First-principles data

| Formula | Symmetry | Theory | Remark | Result |
|---|---|---|---|---|
| PbS2Ti | R-3m, no. 166 | HSE06 hybrid DFT | - | magnitude of the largest Ti magnetic moment within atomic spheres 0.47 Bohr magnetons |
| AlPd2Ti | P4/mmm, no. 123 | r2SCAN meta-GGA | - | maximum spin moment within an atomic sphere 0.76 Bohr magnetons |
| LaOs2Si2Yb | P4mm, no. 99 | r2SCAN meta-GGA | - | imaginary dielectric function ε2 (interband only) at 0.5 eV 55; imaginary dielectric function ε2 (interband only) at 0.75 eV 20; imaginary dielectric function ε2 (interband only) at 1 eV 20; imaginary dielectric function ε2 (interband only) at 1.25 eV 21; imaginary dielectric function ε2 (interband only) at 1.5 eV 18; imaginary dielectric function ε2 (interband only) at 2 eV 14 |
| MnPt2 | Cmcm, no. 63 | r2SCAN meta-GGA | - | modulus of elasticity in shear 79.9 GPa; modulus of elasticity in tension 212 GPa; Poisson ratio 0.32; density 16.5 g cm⁻³; B 201 GPa; universal anisotropy 0.63 |
| Mo5ScW6 | Immm, no. 71 | r2SCAN meta-GGA | - | Re(ε) at 633 nm -1.3; imaginary dielectric function ε2(633 nm) 26 |
| RbUNbO6 | Imma | r2SCAN meta-GGA | - | calculated minimum vertical band gap in the presence of SOC 1.74 eV |
| β-As2Cu2O7 | - | r2SCAN meta-GGA | - | VB1–VB2 splitting in the spin channel of the VBM 0.61 eV |
| AlCrPt2 | I4/mmm, no. 139 | r2SCAN meta-GGA | - | maximum spin moment within an atomic sphere 3.32 Bohr magnetons |
| Br5RbV | Imm2, no. 44 | r²SCAN+U+rVV10 | - | number of electrons in occupied 4p states per Rb atom 6.0; centre of gravity of the occupied Rb 4p states with respect to the top of the valence band -9.88 eV; number of electrons in occupied 3d states per V atom 3.5; centre of gravity of the occupied V 3d states with respect to the top of the valence band -2.42 eV; number of electrons in occupied 4p states per Br atom 5.4; centre of gravity of the occupied Br 4p states with respect to the top of the valence band -1.85 eV |
| C14H10O2N2Br2 | P-1, no. 2 | r²SCAN+rVV10 shifted to the HSE06 gap | - | calculated absorption onset relative to the band gap 0.23 eV; direct absorption onset at α = 10 μm⁻¹ 2.80 eV; direct absorption coefficient at 589 nm 0.00 per μm; ideal solar cell efficiency η (thickness L = 0.5 μm, direct absorption) 6.6 % |
| YHfRh | Pnma | r2SCAN meta-GGA | - | CIE L* 73; CIELAB a* 5; b* 1; CIE 1976 a,b chroma 6 |
| Nb10Ge6P | P-31m | r2SCAN meta-GGA | - | atomic volume 16.5 Å³ per atom |
| C13H11NO | P-1, no. 2 | r²SCAN+rVV10 | - | average C Bader charge 0.11 e; average H Bader charge 0.10 e; average O Bader charge -1.24 e; average N Bader charge -1.32 e |
| Ni15Sn4Ti | P4/mmm, no. 123 | r2SCAN meta-GGA | - | bulk resistivity times mean free path along the axis where the product is largest 40.1 ×10⁻¹⁶ Ω m² |
| Cs3TlAu6S5 | P31m | r²SCAN+rVV10 | - | elastic tensor component C11 31.3 GPa; elastic tensor component C12 14.8 GPa; elastic tensor component C13 13.9 GPa; elastic tensor component C33 14.2 GPa; elastic tensor component C44 10.6 GPa; elastic tensor component C15 -5.2 GPa |
| CoGeOS | P21/m, no. 11 | r²SCAN+rVV10 | - | heat of formation -0.62 eV atom⁻¹ |
| CaRu2Zn3 | P6/mmm, no. 191 | r2SCAN meta-GGA | metallic, and in good metals electrons carry most of the heat | K/G 2.13; longitudinal speed of sound 5.15 km s⁻¹; transverse wave speed cT 2.77 km s⁻¹; average acoustic velocity 3.09 km s⁻¹; Debye temperature 361 K; minimum phonon thermal conductivity 0.92 W/m·K |
| Eu2RhIr3 | R-3m | r2SCAN meta-GGA | - | modulus of the Eu atomic spin moment with SO coupling 6.65 Bohr magnetons; modulus of the Rh atomic spin moment with SO coupling 0.22 Bohr magnetons; modulus of the Ir atomic spin moment with SO coupling 0.35 Bohr magnetons; total ms (with SOC) 12.54 μB per formula unit |
| ordered Hf0.625Zr0.375 | Pmm2, no. 25 | r2SCAN meta-GGA | - | calculated Eg 0.00 eV |
| Ba3KO6Ta | R-3c, no. 167 | r²SCAN shifted to the HSE06 gap | - | refractive index in the long-wavelength limit 1.93; high-frequency dielectric constant 3.73; n at 589 nm 1.97; birefringence in the long-wavelength limit 0.018; birefringence at a wavelength of 589 nm 0.020; constringence 34 |
| Mg4Pd15Ta | P4/mmm, no. 123 | r2SCAN meta-GGA | - | imaginary dielectric function ε2 (interband only) at 3 eV 14; imaginary dielectric function ε2 (interband only) at 5 eV 5.3 |
| COZr4 | Pnc2, no. 30 | r2SCAN meta-GGA | - | CIE L* 73; CIELAB a* 0.00; b* 2; CIE 1976 a,b chroma 2 |
| Cd2P2Se6 | R-3, no. 148 | r²SCAN+rVV10 shifted to the HSE06 gap | - | refractive index in the long-wavelength limit 2.70; high-frequency dielectric constant 7.31; n at 589 nm 2.94; birefringence in the long-wavelength limit 0.319; birefringence at a wavelength of 589 nm 0.414; direct absorption onset at α = 1 μm⁻¹ 2.76 eV |
| YGaSnBr6 | P42nm | r²SCAN+rVV10 | - | principal component of the electric field gradient at the yttrium site 1.74 ×10²¹ V/m²; asymmetry parameter of the electric field gradient at Y 0.22; principal component of the electric field gradient at the gallium site 0.71 ×10²¹ V/m²; asymmetry parameter of the electric field gradient at Ga 0.97; unsigned quadrupole coupling constant (QCC) of Ga 2.93 MHz; highest pure quadrupole resonance frequency of gallium 1.68 MHz |